At the HSE06-D3(BJ)//r2SCAN+rVV10 level, the reaction N-SiCl3* + NH2 → N-SiCl2(NH2)* + Cl (ligand's substitution by a radical; following N-H* + SiCl4 → N-SiCl3* + HCl; the grafted Si is bonded to one NH of the surface) on β-Si₃N₄(0001) with mixed NH₂ (6.0 per nm²) and NH (6.0 per nm²) termination (1.50 nm² supercell) (remark: not checked against measurements; its electronic state is in doubt; the surface has already gained unpaired spins) shows an E_ads before reaction (negative = bound) of -0.32 eV.
According to DFT (r2SCAN), an H atom (neighbours Ga at 1.59 Å (which has 4 O), In at 2.01 Å (5 O); nearest O at 2.37 and 2.54 Å) at an O vacancy with one H 3.2 Å away (charge -1; as H on metal; the missing O was bonded to 3 In and 1 Ga; the metals nearest to the vacant site are Ga at 1.7 Å, In at 1.8 Å, In at 2.5 Å, Ga at 3.6 Å and Ga at 3.7 Å) in amorphous In-Ga mixed oxide with a molar In-to-Ga ratio of 1:1 (remark: such values missed their lab check, which had only other elements; a learned potential made the glass; metals trap two of the electrons, and in HSE06 such forms are almost never as stable as charge +1) has a nuclear quadrupole coupling constant C_Q of ²H of 0.075 MHz and an EFG asymmetry parameter η of 0.14.